First-principles data

According to Meep, on r²SCAN, TiPt2 (I4/mmm) has a polarization extinction ratio (PER) of the wire grid at 365 nm of 39.7 dB and a WGP transmission T (λ = 365 nm) of 68 %.
According to Meep, on r²SCAN, rhombohedral NaCd4As3 (R-3m) has a polarization extinction ratio (PER) of the wire grid at 365 nm of 33.5 dB and a WGP transmission T (λ = 365 nm) of 64 %.
At the Meep, on r²SCAN level, hexagonal Ni3In shows a polarization extinction ratio (PER) of the wire grid at 365 nm of 18.3 dB and a WGP transmission T (λ = 365 nm) of 63 %.
According to Meep, on r²SCAN, TaAs6O12 (R-3) has a polarization extinction ratio (PER) of the wire grid at 365 nm of 0.4 dB and a WGP transmission T (λ = 365 nm) of 95 %.
At the Meep, on r²SCAN level, orthorhombic Ta3NbC4 (Cmmm) shows a polarization extinction ratio (PER) of the wire grid at 365 nm of 17.9 dB and a WGP transmission T (λ = 365 nm) of 70 %.
According to Meep, on r²SCAN, orthorhombic ZrNbSb (Pnma) has a polarization extinction ratio (PER) of the wire grid at 365 nm of 31.4 dB and a WGP transmission T (λ = 365 nm) of 65 %.
According to Meep, on r²SCAN, Sr3Ag4Ga4 (Immm) has a polarization extinction ratio (PER) of the wire grid at 365 nm of 10.4 dB and a WGP transmission T (λ = 365 nm) of 55 %.
At the Meep, on r²SCAN+rVV10 level, HgIn4Te3 (I4/mcm) shows a polarization extinction ratio (PER) of the wire grid at 365 nm of 30.7 dB and a WGP transmission T (λ = 365 nm) of 71 %.
At the Meep, on r²SCAN level, HfZr2Ni (Cmcm) shows a polarization extinction ratio (PER) of the wire grid at 365 nm of 28.2 dB and a WGP transmission T (λ = 365 nm) of 67 %.
According to Meep, on PBEsol, tetragonal Sc4Mg3Zn (P4/mmm) (gap: HSE06, wavelength: 365, period: 100, width: 30, height: 150) has a polarization extinction ratio (PER) of the wire grid at 365 nm of 15.1 dB and a WGP transmission T (λ = 365 nm) of 60 %.
According to Meep, on r²SCAN, orthorhombic ZrTe5 (Cmcm) has a polarization extinction ratio (PER) of the wire grid at 365 nm of 24.8 dB and a WGP transmission T (λ = 365 nm) of 66 %.
At the Meep, on r²SCAN with the gap of VASP's r²SCAN level, Mg2Co2In (P4/mbm) (gap: own, wavelength: 365, period: 100, width: 30, height: 150) shows a polarization extinction ratio (PER) of the wire grid at 365 nm of 31.1 dB and a WGP transmission T (λ = 365 nm) of 69 %.